With DFT (r2SCAN), we obtain for an Al dopant on a Zr site complexed with a Ta dopant on a Hf site in HfZrO$_4$ (space group Pc) (atomically ordered alloy) (remark: some electrons of Al_Zr–Ta_Hf(-3) may be the host's own) a pairing energy (energy released on pairing) for Al$_{\mathrm{Zr}}^{-1}$ + Ta$_{\mathrm{Hf}}^{-2}$ ⇌ (Al$_{\mathrm{Zr}}$-Ta$_{\mathrm{Hf}}$)$^{-3}$ of -0.01 eV.
With DFT (r2SCAN), we obtain for a Ta dopant on a Hf site complexed with an Y dopant on a Hf site in ferroelectric orthorhombic HfO$_2$ (remark: some electrons of Ta_Hf–Y_Hf(-5) may be the host's own; Ta_Hf–Y_Hf(-5) may not be converged; some electrons of Ta_Hf–Y_Hf(-6) may be the host's own; Ta_Hf–Y_Hf(-6) may not be converged) a (-5/-6) charge transition level above the VBM of 4.84 eV.
With r²SCAN+rVV10 with HSE06 band edges, we obtain for a Sm dopant on an In site in Li$_2$In$_2$SiSe$_6$ (space group Cc) (4a (0.34, 0.07, 0.01)) a free-to-bound emission linewidth at 300 K (electron capture in charge state +1) of 0.49 eV.
Calculations on the (01-12) surface of Cu2Cr3GeS8 (space group R-3m) (ending in half a plane of Cu over CrGeS4) with DFT (r2SCAN) yield a WF of 5.76 eV.
With DFT (r2SCAN), we obtain for a chemically disordered alloy of ZnTi$_x$Ge$_{1-x}$O$_3$ (x = 0.375) (space group R$\bar{3}$) a ΔH$_f$ of -2.08 eV atom⁻¹.
Calculations on migration of the Ga interstitial in monoclinic ZrO$_2$ (q = +1) with hybrid DFT (HSE06) yield a ΔE$_m$ ([1 0 1] direction) of 2.56 eV.
Calculations on U$_2$N$_2$Se (space group P$\bar{3}$m1) with DFT (r2SCAN) yield a Fermi-level DOS including spin-orbit effects of 0.89 per eV per atom.
Calculations on the (100) surface of SrSbF5 (space group Pbcm) (ending in 2 F over Sb, from the bulk band edges) with DFT (r2SCAN) yield an ionisation energy of 7.40 eV.
With DFT (r2SCAN), we obtain for the SmCuP$_2$ (101) surface (space group I4/mmm) (top layer half a layer of P, then P and Cu) a WF of 4.57 eV.
Calculations on the Cu$_2$MgGeSe$_4$ (001) surface (space group I$\bar{4}$2m) (top layer half a layer of Cu, then 2 Se) with DFT (r2SCAN) yield a surface energy γ of 0.33 J/m2.
Calculations on a N dopant on a Se site in La$_{10}$Se$_{19}$ (space group P4$_2$/n) (Wyckoff position 8g (0.07, 0.61, 0.75)) with r²SCAN+rVV10 with HSE06 band edges (remark: further charges may be stable) yield a (+1/-1) charge transition level above the VBM of 0.06 eV and a (+1/-1) charge transition level below the CBM of 0.99 eV.
Calculations on a chemically disordered alloy of Ca$_x$Y$_{1-x}$VO$_3$ (x = 0.375) (space group Pnma) with r²SCAN+U yield a mean abs. μ$_{spin}$ in V spheres of 1.25 μB.
Calculations on the La$_2$RhIn$_8$ (113) surface (space group P4/mmm) (top layer 2 In, then LaIn) with DFT (r2SCAN) yield an out-of-plane displacement of outer indium atoms (positive away from the slab centre) of -0.09 Å.
Calculations on the bilayer ruthenate Ca$_3$Ru$_2$O$_7$ (100) surface (top layer O, then Ca) with DFT (r2SCAN) yield a mean in-plane tensile surface stress of 0.8 N/m.
With r²SCAN with HSE06 band edges, we obtain for a Gd dopant on a Tl site in TlTaS$_3$ (space group Pnma) (remark: further charges may be stable; 4f levels left out) a (+2/+1) charge transition level below the CBM of 0.02 eV and a (+1/0) charge transition level below the CBM of 0.00 eV.
With DFT (r2SCAN), we obtain for a (110)-oriented surface of filled skutterudite UFe4P12 (terminated by half a layer of Fe2P2 over 2 P) an out-of-plane displacement of outer iron atoms (positive away from the slab centre) of -0.90 Å and an out-of-plane displacement of outer phosphorus atoms (positive away from the slab centre) of -0.21 Å.